Calculated properties

compound & space group & case & method & maximum PM-phase persistent d-shell moment [μ_B] & largest instantaneous d-shell moment m$_{inst}$ [μ_B] \\
\hline
MnRh$_3$Zn$_4$ & P4/mmm, No. 123 & - & PBEsol+DMFT & 3.415 & 3.556 \\
SrVCoP$_2$ & I-4m2, No. 119 & (100) slab, 5.7 Å film & PBEsol+DMFT & 2.205 & 2.705 \\